| Crystal | Space group | Method | Shortest Pa–O distance [angstrom] | Shortest U–O distance [angstrom] |
|---|---|---|---|---|
| PaUO5 | C2/c | r2SCAN meta-GGA | 2.01 | 2.10 |